Calculated properties

According to r2SCAN+rVV10, Mo(CO)6 adsorbed on a full inhibitor layer of thiophene (bound by thiophene → C4H4S*; 2.7 per nm²), less one molecule per cell, on bare W(110) surface (A = 1.48 nm² per cell) has a shortest O–W distance between the molecule and the surface (O in the molecule, W in the surface) of 3.12 Å, a Mo height of the precursor above the pristine layer's top heavy atom of 3.0 Å and a net Bader charge of the adsorbed molecule of -0.09 e.